Simulation summary

Q: What does r2SCAN+D4 give for the (112̄0) facet of CdAlSbSe (R3m, No. 160) (t_film = 15.2 Å)?
A: The valence band maximum below the vacuum level is 5.35 eV.

Task: estimate the r2SCAN+D3(BJ) result for a 2D sheet of Si₂Te₂I (P1̄, No. 2) (thickness 1 layer).
Answer: valence band maximum below the vacuum level 5.08 eV

Task: estimate the r²SCAN result for the (100) facet of ordered Cd₀.₅Hg₀.₅S (Pna2₁, No. 33) (t_film = 7.2 Å).
Answer: valence band maximum below the vacuum level 5.98 eV

Task: estimate the PBEsol result for the (110) facet of CaSn₂S₃ (I4/mmm, No. 139) (t_film = 8.6 Å).
Answer: valence band maximum below the vacuum level 3.86 eV

Task: estimate the HISS result for the (110) facet of SrTiF₆ (Fm3̄m, No. 225) (t_film = 9.1 Å).
Answer: valence band maximum below the vacuum level 10.42 eV

Q: What does PBEsol give for the (112̄0) facet of trigonal Li₂ZrF₆ (t_film = 10.0 Å)?
A: The valence band maximum below the vacuum level is 8.16 eV.

Q: What does r²SCAN give for the (010) facet of GaAlNSb (Cc, No. 9) (t_film = 11.2 Å)?
A: The valence band maximum below the vacuum level is 4.65 eV.

Q: What does HSE06 give for an Al-for-Ge substitution (Al_Ge) in a sheet of GeO (6.25% Al doping) (remark: doubtful)?
A: The valence band maximum below the vacuum level is 4.72 eV.

Q: What does r2SCAN+D3(BJ) give for a 2D sheet of GeP (R3̄m, No. 166) (2 monolayers)?
A: The valence band maximum below the vacuum level is 5.38 eV.

Task: estimate the HSE06 result for the (111) facet of MoO₂ (Fm3̄m, No. 225) (t_film = 8.5 Å).
Answer: valence band maximum below the vacuum level 6.12 eV

Q: What does r2SCAN+D3(BJ) give for a 2D sheet of SrBiSe₂F (P4/nmm, No. 129) (2 monolayers)?
A: The valence band maximum below the vacuum level is 5.33 eV.

Q: What does r²SCAN give for the (001) facet of Ra₂PdO₃ (Immm, No. 71) (t_film = 6.7 Å)?
A: The valence band maximum below the vacuum level is 2.09 eV.

Q: What does PBEsol give for the (112̄0) facet of ordered Ba₀.₅Ca₀.₅ZnGe (P3̄m1, No. 164) (t_film = 8.7 Å)?
A: The valence band maximum below the vacuum level is 2.89 eV.

Q: What does HSE06+D3(BJ) give for a 2D sheet of RhTeCl (C2/m, No. 12) (3 monolayers)?
A: The valence band maximum below the vacuum level is 6.02 eV.

Task: estimate the PBEsol+D3 result for a sheet of Ga4Se3S (Cm) (1 layer) (remark: doubtful).
Answer: valence band maximum below the vacuum level 5.95 eV

Q: What does HSE06 give for the (100) facet of KNaSmTaO₅ (P4/nmm, No. 129) (t_film = 5.7 Å)?
A: The valence band maximum below the vacuum level is 5.95 eV.